Calculated properties

Crystal & Space group & System & Functional & Remark & Result \\
\hline
hexagonal Zn₄AuZr & P6/mmm & +1.6% biaxial strain in the (11-20) plane & mBEEF & - & D(E) averaged from about 0.2 eV below to about 0.2 eV above E_F 0.395 states/eV per atom \\
trigonal GaTaHfC & P3̄m1 & -1% biaxial strain in the (11-20) plane & DFT-PBEsol & - & D(E) averaged from about 0.2 eV below to about 0.2 eV above E_F 0.279 states/eV per atom; energy difference ΔE with respect to the unstrained lattice 3.459 meV per atom; average in-plane stress (tensile positive) -3.753 GPa \\
tetragonal Zr₂Ti₂GeSi & P4mm & - & rev-vdW-DF2 & doubtful: the average over energy may be far from the value at the Fermi level itself, and can even change the other way & D(E) averaged from about 0.2 eV below to about 0.2 eV above E_F 0.820 states/eV per atom \\
orthorhombic PdRhYLa & Amm2 & - & DFT-HSE06 & - & D(E) averaged from about 0.2 eV below to about 0.2 eV above E_F 0.543 states/eV per atom; ⟨v_F⟩ 4.806 10⁵ m/s \\
tetragonal AlPt₂TiSr & I4̄m2 & - & rVV10 & - & D(E) averaged from about 0.2 eV below to about 0.2 eV above E_F 1.082 states/eV per atom \\
tetragonal Ag₂BaAs₂ & I4/mmm & - & DFT-PBEsol & - & D(E) averaged from about 0.2 eV below to about 0.2 eV above E_F 0.415 states/eV per atom \\
orthorhombic Al₂CuAg & Pmmm & - & DFT-r2SCAN & - & D(E) averaged from about 0.2 eV below to about 0.2 eV above E_F 0.311 states/eV per atom; ⟨v_F⟩ 9.546 10⁵ m/s \\
orthorhombic GaCuPdRu & Pmmm & - & TPSS & - & D(E) averaged from about 0.2 eV below to about 0.2 eV above E_F 0.793 states/eV per atom; ⟨v_F⟩ 2.935 10⁵ m/s \\
rhombohedral SnY₂S & R3̄m & - & HSEsol & - & D(E) averaged from about 0.2 eV below to about 0.2 eV above E_F 0.572 states/eV per atom; ⟨v_F⟩ 4.505 10⁵ m/s; Voigt–Reuss–Hill shear modulus 17.69 GPa; aggregate Young's modulus Y (VRH) 49.29 GPa; single-crystal elastic constant C11 95.45 GPa; single-crystal elastic constant C12 54.14 GPa \\
orthorhombic Al₄NbTi & Amm2 & - & DFT-HSE06 & - & D(E) averaged from about 0.2 eV below to about 0.2 eV above E_F 0.318 states/eV per atom \\
rhombohedral Pt₃CoCa₂ & R3̄m & - & HISS & not the ground state & D(E) averaged from about 0.2 eV below to about 0.2 eV above E_F 0.345 states/eV per atom; degree of spin polarisation around E_F 10.91 %; largest atomic spin magnetic moment 1.978 μB \\
CaCo2SiSb & I4mm & -2.4% biaxial strain in the (001) plane & DFT-PBEsol & - & D(E) averaged from about 0.2 eV below to about 0.2 eV above E_F 0.483 states/eV per atom; energy difference ΔE with respect to the unstrained lattice 9.552 meV per atom; average in-plane stress (tensile positive) -4.130 GPa \\
LaScS2 & R-3m & - & SOGGA & - & D(E) averaged from about 0.2 eV below to about 0.2 eV above E_F 0.510 states/eV per atom; ⟨v_F⟩ 5.801 10⁵ m/s; free-carrier plasma energy averaged over all directions 5.270 eV; intraband plasma energy for polarisation parallel to the basal plane 5.094 eV; Drude plasma energy ħω_p along the c axis 5.605 eV; (ρλ)_avg over directions 12.90 10⁻¹⁶ Ω m² \\
hexagonal Ni₂Y₂Te & P6̄m2 & - & DFT-r2SCAN & - & D(E) averaged from about 0.2 eV below to about 0.2 eV above E_F 1.085 states/eV per atom \\
tetragonal SnAu₈ & I4/mmm & on the lattice of Pt8Sn & r2SCAN+rVV10 & doubtful & D(E) averaged from about 0.2 eV below to about 0.2 eV above E_F 0.245 states/eV per atom \\
MnP-type NiGe & - & -1% uniaxial strain along [001] & r2SCAN+rVV10 & - & D(E) averaged from about 0.2 eV below to about 0.2 eV above E_F 0.284 states/eV per atom; energy difference ΔE with respect to the unstrained lattice 0.517 meV per atom; uniaxial stress σ (positive in tension) -1.253 GPa \\